DFT results

Ca₃BN₂Br₃ [R32, no. 155] was studied in PBEsol, where its hole mass (harmonic mean over directions) equals 2.663 m_e.

Within revPBE, Ag3Cu3Sn2 [Pm] is found to have an energy of formation of 0.1 eV per atom.

K₃Cs [Fm3̄m, no. 225] was studied in PBE+D4, where its density of states within about 0.2 eV of the Fermi level equals 0.917 states/eV per atom.

Within PBEsol, Cu₂AgNi [P2₁/m, no. 11] is found to have a lattice constant a of 4.546 Å, a lattice constant b of 2.639 Å, a lattice constant c of 8.496 Å, a density of 9.731 g/cm³, a mean distance to the nearest neighbour of 2.507 Å and a β of the conventional cell of 100.5 °.

Within PBE+D3(BJ), ReMoS₃Se [P3m1, no. 156] (biaxially strained by +1.2% in the (0001) plane) is found to have a strain normal to the (0001) plane of -0.741 %.

Sn₂Cu₃Au₃ [Amm2, no. 38] was studied in r2SCAN, where its energy of formation equals 0.0 eV per atom.

Pb₄Na₉ [Cmcm, no. 63] was studied in r2SCAN, where its density equals 4.532 g/cm³, its mean distance to the nearest neighbour equals 3.203 Å, its lattice constant a equals 5.449 Å, its lattice constant b equals 9.445 Å, its lattice constant c equals 29.50 Å and its mean distance from the Pb site to its first shell of neighbours equals 3.258 Å.

Ti₃ZrO₈ [C222, no. 21] (uniaxially strained by +0.5% along [010]) was studied in PBE, where its mean electron mass equals 0.70 electron masses.